Calculations on K2AgInCl6 in Fm-3m, no. 225 with LDA yield a ΔH_f of -1.55 eV per atom.

With PET-MAD-S 1.6 (machine-learned potential), we obtain for WMoS3Se in Cm, no. 8 (remark: doubtful: it includes the strain energy of another functional's geometry) a ΔH_f of -0.89 eV per atom.

With PBEsol, we obtain for ordered Sc0.75Al0.25N in Pm-3m, no. 221 a ΔH_f of -1.80 eV per atom.

Calculations on RuIrSi2 in P4/mmm with PBEsol yield a ΔH_f of -0.52 eV per atom.

With PET-MAD-S 1.6 (machine-learned potential), we obtain for Ca4PAsI2 in C2/m, no. 12 a ΔH_f of -1.70 eV per atom.

With PBEsol, we obtain for Au6AsPS6 in R3 a ΔH_f of -0.05 eV per atom.

Calculations on Rb3AgAu2C6N6 in P-1, no. 2 with PBE yield a ΔH_f of -0.13 eV per atom.

Calculations on W6Mo in C2/m, no. 12 with revPBE (remark: doubtful: it includes the strain energy of another functional's geometry) yield a ΔH_f of 0.03 eV per atom.

Calculations on SbSI in P2_1/m, no. 11 with r2SCAN (remark: doubtful: it includes the strain energy of another functional's geometry) yield a ΔH_f of -0.42 eV per atom. In experiments on SbSI (phase not stated), the formation enthalpy is -25.4 kcal/mol (vapour pressure measurement).

With PBEsol, we obtain for Ga2AlP2Sb in P3m1, no. 156 a ΔH_f of -0.29 eV per atom.

With PET-OMAD-S (machine-learned potential), we obtain for ordered Sn0.5Ge2.5N4 in Pm, no. 6 a ΔH_f of -0.10 eV per atom.

With PBE, we obtain for Cd4HgTe5 in Imm2 (remark: doubtful: it includes the strain energy of another functional's geometry) a ΔH_f of -0.40 eV per atom.

Calculations on α-SnO in P4/nmm with LDA yield a ΔH_f of -1.39 eV per atom. Measurements on it find a formation enthalpy of -286.2 kJ/mol (298 K).

Calculations on a nanosheet of Pt4Tl2Bi3I3 in Cm, no. 8 (1 layer) with PET-MAD-S 1.6+D3(BJ) (machine-learned potential) yield a ΔH_f of -0.22 eV per atom.

Calculations on a nanosheet of MoSSe in Cm, no. 8 (1 layer) with PET-OMAD-S (machine-learned potential) (remark: doubtful: it includes the strain energy of another functional's geometry) yield a ΔH_f of -0.83 eV per atom.

Calculations on 1T-LiTiS2 in P-3m1, no. 164 with PBE (remark: doubtful: it includes the strain energy of another functional's geometry) yield a ΔH_f of -1.45 eV per atom.